* otherwise H-covered 3C-SiC(001)-2×1, reaction SiH3* → SiH2* + H* (decomposition of an adsorbed fragment; the group's H moves to a surface Si atom that is bonded to its site) at the two atoms of one dimer (Si-SiH3 and bare Si), 1.52 nm² cell: r2SCAN+rVV10 interatomic distance of the newly created H-Si bond in the reaction product 1.49 Å